We ran r²SCAN on Cu₂S₄TiZn in I-42m, no. 121 and found that its conduction-band effective mass is 1.14 m_0.
We ran GLLB-SC on YInGa4Al2N8 in Pm (-2.4% uniaxial strain along [100]) and found that its conduction-band effective mass is 0.23 m_0.
We ran GGA-PBE on orthorhombic LaO₄Ta ([100]–[010] shear strain: +2.4%) (remark: doubtful) and found that its conduction-band effective mass is 1.19 m_0.
When Mo₄SSe₇ in Pm, no. 6 (+1.5% (001) biaxial strain) is calculated with DFT-LDA, the conduction-band effective mass is 0.68 m_0.
When O₉Pb₃Ti₂Zr in P4mm, no. 99 is calculated with GGA-PBE, the conduction-band effective mass is 0.99 m_0.
When a 2D sheet of Cl₂PSbSn₂ (fixed Sn₂AsPCl₂ cell) is calculated with r²SCAN (remark: doubtful), the conduction-band effective mass is 0.32 m_0.
We ran SCAN on InGaAsP in Cm (-3% biaxial strain in the (010) plane) and found that its conduction-band effective mass is 0.08 m_0.
We ran PBE+D3(BJ) on GeSi3O8 in C2 and found that its conduction-band effective mass is 0.61 m_0.
When HgMgTe₃Zn in Imm2, no. 44 (+2% strain along the [010] axis, no transverse cell relaxation) is calculated with GGA-PBEsol, the conduction-band effective mass is 0.07 m_0.
We ran GGA-PBEsol on Hf₂O₈PbSi in P3m1, no. 156 and found that its conduction-band effective mass is 0.55 m_0.
We ran GLLB-SC on GeHf₅N₈ in Pm, no. 6 (remark: doubtful) and found that its conduction-band effective mass is 0.45 m_0.
We ran r²SCAN+rVV10 on Re2O4Cl5 in P1 (+1.5% biaxial strain in the (001) plane) (remark: doubtful) and found that its conduction-band effective mass is 4.36 m_0.
We ran DFT-LDA on Cd₅STe₄ in R3m, no. 160 (remark: doubtful: the gap is so narrow that the bands may be inverted) and found that its conduction-band effective mass is 0.05 m_0.
When YInAlN3 in P21 is calculated with LDA (VWN), the conduction-band effective mass is 0.38 m_0.
We ran GGA-PBE on CsCu₂I₃ in Cmcm, no. 63 and found that its conduction-band effective mass is 0.27 m_0.
We ran vdW-DF-cx on HfO₈Sn₃ in Pmm2, no. 25 and found that its conduction-band effective mass is 0.21 m_0.